Simulation summary

1. Pb2Ti3O8 (C2/m, no. 12), start: r²SCAN: GW (G0W0 from r2SCAN) theoretical band gap 3.20 eV